MgRh2Ga4 (space group P4_2/mnm, No. 136) by r²SCAN → energy of formation -0.48 eV/atom
Ca3Ag7Al2 (space group R-3m, No. 166) by r²SCAN → energy of formation -0.25 eV/atom
MoRh (space group P4/mmm) by r²SCAN → energy of formation -0.18 eV/atom
CsK4AgP2 (space group P6_3/mmc, No. 194) by r2SCAN+rVV10 → energy of formation -0.39 eV/atom
PbV2(P2O7)2 (space group P-1) by r2SCAN+U → energy of formation -2.48 eV/atom
GaSn4Sb5 (space group R3m, No. 160) by r2SCAN+rVV10 → energy of formation 0.07 eV/atom
MnPd14Zn (space group Amm2, No. 38) by r²SCAN → energy of formation -0.16 eV/atom
RbCuThSe3 (space group Cmcm, No. 63) by r2SCAN+rVV10 → energy of formation -1.54 eV/atom
Ba2Rh5B4 (space group Fmmm) by r²SCAN → energy of formation -0.54 eV/atom
Na2TbTmSe4 (space group P2/m, No. 10) by r2SCAN+rVV10 → energy of formation -1.99 eV/atom
Ca3Pt8As (space group R3m, No. 160) by r²SCAN → energy of formation -0.81 eV/atom
Ti4PN2 (space group Cmcm, No. 63) by r²SCAN → energy of formation -1.60 eV/atom
BiAuF8 (space group P21/m) by r2SCAN+rVV10 → energy of formation -1.68 eV/atom
Ag2HgSnF8 (space group P2/m, No. 10) by r²SCAN → energy of formation -1.93 eV/atom
SrMgCr(PO4)2 (space group P-1) by r2SCAN+U → energy of formation -2.82 eV/atom
TlLaP2Se6 (space group P2_1/c, No. 14) by r2SCAN+rVV10 → energy of formation -0.83 eV/atom